1. the reactant complex of the gas-phase protolysis ZrCl4 + HN(CH3)2 → Zr(N(CH3)2)Cl3 + HCl, singlet: ωB97X-D3(BJ) H-Cl distance (bond that the reaction forms) 3.06 Å, H-Cl Mayer bond order (bond that the reaction forms) 0.00
2. reactant adduct in the vapor-phase protolysis step GeCl4 + HN(CH3)2 → GeCl3N(CH3)2 + HCl, singlet: ωB97X-D3(BJ) H-Cl distance (bond that the reaction forms) 2.84 Å, H-Cl Mayer bond order (bond that the reaction forms) 0.00